First-principles data

According to GGA-PBEsol, a single Cu adatom on Rh(111) under 1.5% of biaxial compression has a shortest adatom–Rh bond length at the global-minimum site of 2.47 Å, a vertical adatom height in the most favourable adsorption site, referenced to the clean surface's outermost atom of 1.93 Å, a Bader charge at the most stable site of 0.19 e, an adatom spin moment magnitude (Hirshfeld) at the preferred adsorption site of 0.00 Bohr magnetons and an energy in the hcp hollow less that in the fcc hollow of 0.027 eV.

According to r2SCAN+rVV10, a single Rh adatom on a monolayer of Rh adopting the in-plane lattice of Ir(111) (remark: the program warned about an electronic state; functionals disagree on its spin; the added element's arrangement is assumed) has a shortest adatom–Rh bond length at the global-minimum site of 2.47 Å, a vertical adatom height in the most favourable adsorption site, referenced to the clean surface's outermost atom of 1.88 Å, a Bader charge at the most stable site of 0.03 e and an adatom spin moment magnitude (Hirshfeld) at the preferred adsorption site of 1.32 Bohr magnetons.